Computed values

| Crystal | Space group | System | Functional | Remark | Result | measured |
|---|---|---|---|---|---|---|
| Se₅Ti₂ | No. 12 | - | r²SCAN+rVV10 | - | formation energy -1.10 eV atom⁻¹ | - |
| CaTiVCoCu | P4/nmm | - | r2SCAN | - | magnetic moment per atom 0.00 μB/atom | - |
| Al₃CrO₆ | No. 146 | - | derived from the RPA on the spins' coupling (on r²SCAN+U's orbitals) | too small to rank the orders | EFM − E_AFM for the lowest antiparallel configuration (RPA) 2 meV per magnetic atom | - |
| BCoTi₃ | No. 221 | - | r2SCAN | - | magnetic moment per atom 0.37 μB/atom | - |
| cubic La₂O₃ | No. 206 | NSP calculation | r2SCAN | - | calculated density 5.88 g/cm³; atomisation energy per atom 6.96 eV atom⁻¹ | La2O3 (P-3m1): cohesive energy = 7.052 eV per atom (heats of formation); La2O3 (cubic, Ia-3): density = 5.898 g/cm³ |
| AuCs₂In₅Rb₆Tl₆ | No. 148 | - | r²SCAN+rVV10 | - | cell volume per atom 40.1 Å^3/atom | - |
| Ag₂GaZr | No. 51 | - | r2SCAN | - | calculated energy band gap 0.00 eV | - |
| Fe₂LaNaO₁₂Os₂Sr₂ | No. 123 | - | r²SCAN+U | - | cell volume per atom 12.0 Å^3/atom | - |